compound & space group & theory & electronic density of states near the Fermi level (within about 0.4 eV) [states/eV per atom] \\
\hline
Nb2Ru3 & I4/mmm & HSEsol+SOC & 0.416 \\